ordered Ba0.5Sr0.5WO4 (I-4, tetragonal) / mBEEF / mixing enthalpy with respect to I41/a BaWO4 and I41/a SrWO4 8.475 meV/atom